According to LAK on r²SCAN geometries, an O atom (bonded to 1 In and 3 Zn; 3.47 Å from the defect) at an O vacancy (charge 0; the missing O was bonded to 1 In and 3 Zn; nearest metals Zn at 1.7 Å, In at 1.9 Å, Zn at 2.1 Å, Zn at 2.4 Å and Zn at 3.2 Å) in amorphous In-Zn oxide (In:Zn = 1:3) (remark: such values missed their lab check; a learned potential made the glass; it may ionize in a larger cell) has a quadrupole coupling C_Q of ¹⁷O of -2.48 MHz.